DFT-PBEsol predicts that the (100) surface of monoclinic HfO2 [P21/c] (15.1 Å film) has a specific surface energy of 1.8 J/m^2.
rev-vdW-DF2 predicts that the cubic TiMnCoGe (110) surface [F-43m] (slab thickness = 6.1 Å) (remark: doubtful: it includes the strain energy of another functional's geometry) has a specific surface energy of 2.3 J/m^2.
DFT-HSE06 predicts that the monoclinic Zr4NiS8 (100) surface [C2/m] (slab thickness = 4.2 Å) (remark: doubtful: it includes the strain energy of another functional's geometry) has a specific surface energy of 1.1 J/m^2.
DFT-HSE06 predicts that the cubic ScAgZn2 (110) surface [F-43m] (slab thickness = 4.5 Å) (remark: doubtful: it includes the strain energy of another functional's geometry) has a specific surface energy of 1.1 J/m^2.
SevenNet-0+D3(BJ) (machine-learned potential) predicts that the monoclinic Ca2PbSnO6 (010) surface [P21/c] (slab thickness = 5.8 Å) has a specific surface energy of 1.2 J/m^2.
DFT-r2SCAN gives the cubic KBaHgSb (110) surface [F-43m] (slab thickness = 8.7 Å) a specific surface energy of 0.4 J/m^2.
DFT-r2SCAN gives the rhombohedral YScAsTe (11-20) surface [R3m] (slab thickness = 8.0 Å) a specific surface energy of 1.1 J/m^2.
rev-vdW-DF2 predicts that the trigonal TaNb2VC2 (11-20) surface [P3m1] (slab thickness = 4.6 Å) (remark: doubtful: it includes the strain energy of another functional's geometry) has a specific surface energy of 3.3 J/m^2.
DFT (LDA) predicts that the (101) surface of Fe2PtAl3 [P4/mmm] (11.0 Å film) (remark: doubtful: it includes the strain energy of another functional's geometry) has a specific surface energy of 2.8 J/m^2.
rigid-ion Morse (force field) gives the tetragonal Li2O (110) surface [P42/mnm] (slab thickness = 12.1 Å) a specific surface energy of 0.6 J/m^2.
DFT-HSE06 gives the orthorhombic Ba2AuSe (001) surface [Pmmn] (slab thickness = 9.4 Å) (remark: doubtful: it includes the strain energy of another functional's geometry) a specific surface energy of 0.5 J/m^2.
DFT-r2SCAN gives the chalcopyrite-ordered InGaAs2 (110) surface (slab thickness = 12.5 Å) a specific surface energy of 0.6 J/m^2.